DFT results

Ru (space group Cmcm, orthorhombic) / PW91 / electronic DOS in a window of about ±0.4 eV centered on the Fermi energy 0.811 states/eV per atom
Th$_{3}$Al$_{2}$ (space group P4/mbm, tetragonal), Sr-for-Th substitution (14-fold site), substituted fraction x = 1/18 / DFT (r2SCAN) (remark: doubtful: the cell's symmetry or starting geometry may have kept it from a lower structure) / electronic DOS in a window of about ±0.4 eV centered on the Fermi energy 1.023 states/eV per atom
Ta2Se3Te (space group P3m1), Bi substituting for Se (site 2 of 6), 1 in 18 / PBE+D3(BJ) / electronic DOS in a window of about ±0.4 eV centered on the Fermi energy 0.587 states/eV per atom
Nb2C (space group P-3m1), S substituting for C, 25% S / DFT-PBEsol / electronic DOS in a window of about ±0.4 eV centered on the Fermi energy 0.529 states/eV per atom
Ba3N (space group P-31m), neutral Ba vacancy, 24-atom cell / DFT (r2SCAN) / electronic DOS in a window of about ±0.4 eV centered on the Fermi energy 0.729 states/eV per atom
NbWS$_{4}$ (space group P-6m2, hexagonal) / DFT (LDA) (remark: doubtful) / electronic DOS in a window of about ±0.4 eV centered on the Fermi energy 0.355 states/eV per atom
TaMoS$_{2}$Se$_{2}$ (space group P3m1, trigonal) / optB88-vdW (remark: doubtful) / electronic DOS in a window of about ±0.4 eV centered on the Fermi energy 0.360 states/eV per atom
ordered Sn$_{0.25}$Ge$_{0.75}$ (space group P3m1, trigonal), P-for-Ge substitution (next to 1 Ge and 3 Sn), substituted fraction x = 1/27 / PBE+D3(BJ) / electronic DOS in a window of about ±0.4 eV centered on the Fermi energy 0.147 states/eV per atom
Ta$_{3}$Nb$_{3}$C$_{4}$N$_{2}$ (space group Pm, monoclinic) / DFT-PBE / electronic DOS in a window of about ±0.4 eV centered on the Fermi energy 0.438 states/eV per atom
ordered Ta$_{0.25}$Nb$_{0.75}$N (space group Fmm2, orthorhombic), B-for-N substitution (next to 4 Nb and 2 Ta), with 25% boron / DFT-PBE / electronic DOS in a window of about ±0.4 eV centered on the Fermi energy 0.508 states/eV per atom
W2MoN3 (space group P-6m2), neutral C interstitial, 24-atom cell / DFT (LDA) / electronic DOS in a window of about ±0.4 eV centered on the Fermi energy 0.377 states/eV per atom
YAgPb (space group P-62m) / DFT-PBE (remark: doubtful: the average over energy may be far from the value at the Fermi level itself, and can even change the other way) / electronic DOS in a window of about ±0.4 eV centered on the Fermi energy 0.247 states/eV per atom
face-centered cubic Au / DFT-PBEsol / electronic DOS in a window of about ±0.4 eV centered on the Fermi energy 0.328 states/eV per atom
Al$_{5}$BN$_{4}$P$_{2}$ (space group P3m1, trigonal), neutral Al antisite on the P site (3-fold site), periodic cell with 36 atoms / DFT-PBE / electronic DOS in a window of about ±0.4 eV centered on the Fermi energy 0.123 states/eV per atom
Al2Au (space group I4/mcm), neutral Al vacancy, 24-atom cell / PBE+D3 / electronic DOS in a window of about ±0.4 eV centered on the Fermi energy 0.361 states/eV per atom
ordered W$_{0.875}$Mo$_{0.125}$ (space group P-4m2, tetragonal), neutral W antisite on the Mo site, periodic cell with 32 atoms / DFT (r2SCAN) / electronic DOS in a window of about ±0.4 eV centered on the Fermi energy 0.393 states/eV per atom